Task: estimate the DFT (PBEsol) result for Ca₂YO₃ (space group P-3m1) (remark: without LO-TO splitting).
Answer: top optical phonon 442 cm⁻¹

Task: estimate the r2SCAN meta-GGA result for Nb₂Ru₇ (space group C2/m) (on the lattice of Nb2Ni7).
Answer: calculated band gap 0.00 eV

Task: estimate the PET-OMAD-S (machine-learned potential) result for Ir₈Li₃HgGe₄ (space group I4/mmm).
Answer: elastic constant C44 72.35 GPa, Poisson's ratio (Hill average) 0.320, longitudinal speed of sound in a polycrystal 4.090 km/s, transverse speed of sound in a polycrystal 2.104 km/s and elastic Debye temperature 293.1 K

Q: What does r2SCAN+D3(BJ) give for GaBr₂I (space group C2/m)?
A: The bulk modulus is 18 GPa.